First-principles data

DFT-r2SCAN run on Lu3Ni2Ge3 (Cmcm) finished: energy of formation = -0.85 eV per atom
DFT-r2SCAN run on PtO2 (platinum dioxide) (Fd-3m) finished: volume = 13.9 Å³ per atom